Simulation summary

YWO<sub>4</sub>Br (space group P-1) by HSE06 => ΔE<sub>f</sub> -2.59 eV/atom
NdNi4Si (space group Cmmm) by r2SCAN => ΔE<sub>f</sub> -0.53 eV/atom
Cd<sub>31</sub>MoO<sub>16</sub>Te<sub>16</sub> (space group C2) by r2SCAN => ΔE<sub>f</sub> -0.76 eV/atom
rubidium yttrium telluride RbYTe<sub>2</sub> (space group P6<sub>3</sub>/mmc) by r2SCAN => ΔE<sub>f</sub> -1.66 eV/atom
Sb<sub>2</sub>O<sub>2</sub>(SO<sub>4</sub>) (space group C2/c) by HSE06 => ΔE<sub>f</sub> -1.28 eV/atom
BaTi6O13 (space group P-1) by HSE06 => ΔE<sub>f</sub> -3.22 eV/atom
RbPd4Se2 (space group Cmmm) by r2SCAN => ΔE<sub>f</sub> -0.49 eV/atom
copper titanium selenide Cu<sub>4</sub>TiSe<sub>4</sub> (space group I-42m) by r2SCAN+rVV10 => ΔE<sub>f</sub> -0.56 eV/atom